Formula; Space group; System; Method; Remark; Lowest stable charge [e]
m-hafnium dioxide; -; Sr_Hf; HSE06 hybrid DFT; a further charge may be stable; -2
Zn2SnO4; P4122; Ba on Sn's site; HSE06 hybrid DFT; a further charge may be stable; -2
ordered Ga₀.₈₇₅Al₀.₁₂₅As; F4̄3m, #216; Bi_Ga, ordered compound, not a random alloy, Wyckoff site 4a, 4 × As at d_avg = 2.46 Å; r2SCAN with HSE06 band edges; -; 0.00
luzonite Ga₀.₇₅Al₀.₂₅As; -; Sn_As, ordered phase of the alloy; HSE06 hybrid DFT; not checked against measurements; -1
GaAlSb2; P-4m2; H on Sb's site, an ordered alloy; HSE06 hybrid DFT; a further charge may be stable; -2
ferroelectric LiNbO3; R3c; Rh on Nb's site; DD-RSH-CAM; "a further charge may be stable; a lower state may be missing"; -3
YAG (yttrium aluminum garnet); Ia3̄d, #230; Nb_Y; HSE06 hybrid DFT; "the carriers may be the host's own; a charge may not be stable"; -1
ordered In₀.₇₅Al₀.₂₅As; P4̄3m, #215; Ir_Al, ordered phase of the alloy; DD-RSH-CAM; -; -1
ordered Sc₀.₁₂₅Al₀.₈₇₅N; Cm, #8; Ir_Al, ordered compound, not a random alloy, Wyckoff site 2a, 4 × N at d_avg = 1.91 Å; r2SCAN with HSE06 band edges; a charge may not be stable; -4
zinc-blende aluminium phosphide; -; Cu_Al; HSE06 hybrid DFT; this method missed its lab check; -2
ordered Mg₀.₁₂₅Zn₀.₈₇₅Se; F4̄3m, #216; P_Se, ordered-alloy host, Wyckoff position 16e, coordinated by 3 Zn and 1 Mg (mean bond length 2.47 Å); DD-RSH-CAM; "a lower state may be missing; a further charge may be stable; this method missed its lab check"; -1
ordered Ga₀.₂₅Al₀.₇₅P; P4̄3m, #215; Nᵢ, ordered phase of the alloy; HSE06 hybrid DFT; "a lower state may be missing; this method missed its lab check"; -1
ordered In₀.₂₅Al₀.₇₅P; P4̄3m, #215; Ba_In, ordered phase of the alloy; DD-RSH-CAM; "a further charge may be stable; this method missed its lab check"; -1
3R-molybdenum(IV) sulfide; -; Gd_Mo; DD-RSH-CAM; "a charge may not be stable; this method missed its lab check"; -3
MgZnSe2; P-4m2; Pt on Mg's site, an ordered alloy; HSE06 hybrid DFT; a charge may not be stable; -2
ferroelectric LiTaO3; R3c; Rh on Ta's site; DD-RSH-CAM; a further charge may be stable; -4
rhombohedral bismuth(III) telluride; R3̄m, #166; Niᵢ; HSE06 hybrid DFT; "a lower state may be missing; a further charge may be stable; this method missed its lab check"; 0.00
galena (lead sulphide); -; Sn_S; r2SCAN+rVV10 with HSE06 band edges; "a further charge may be stable; a lower state may be missing; this method missed its lab check"; -2
cubic scandium(III) oxide; -; Au_Sc, 24d site, 6-fold O coordination, mean distance 2.12 Å; DD-RSH-CAM; -; -2